Compound	Space group	System	Functional	Remark	Result
Sr3IrO6	P21/c	K substituting for Sr (8-fold site), 1 in 12	GGA-PBEsol	not the ground state; doubtful: the cell isn't fully relaxed	total spin magnetic moment of the cell 5.131 μB; maximum local spin moment 1.098 μB
rhombohedral Ag1 Ca2 I1 O6	R3	Pt_Ag, substituted fraction x = 1/4	EV93	-	total spin magnetic moment of the cell 1 μB; maximum local spin moment 0.642 μB
rhombohedral Ca3 Mn1 O6 Zn1	R-3c	Cu_Zn, substituted fraction x = 1/4	GGA-PBEsol	not the ground state	total spin magnetic moment of the cell 11 μB; maximum local spin moment 2.470 μB
orthorhombic Ag1 C1 K1 O3	Pcca	neutral Vac_C, periodic cell with 24 atoms	GGA-PBEsol	-	total spin magnetic moment of the cell 2.001 μB
monoclinic Ag1 Hg1 P1 S4	Pc	Sb_S (site 1 of 4), substituted fraction x = 1/16	r2SCAN+D3(BJ)-ATM	-	total spin magnetic moment of the cell 1 μB; maximum local spin moment 0.270 μB
triclinic ordered Mg0.4Cd0.2Zn0.4Te	P1	In_Zn (site 1 of 2), substituted fraction x = 1/6	HSE06 hybrid DFT	doubtful	total spin magnetic moment of the cell 0.500 μB; maximum local spin moment 0.131 μB
monoclinic Au3 O6 Tl1	C2/m	Mn_Au (site 2 of 2), substituted fraction x = 1/9	rVV10	-	total spin magnetic moment of the cell 4 μB; maximum local spin moment 3.133 μB
Sr3CaIrO6	R-3c	F substituting for O, 1 in 24	vdW-DF-cx	-	total spin magnetic moment of the cell 2.982 μB; maximum local spin moment 0.520 μB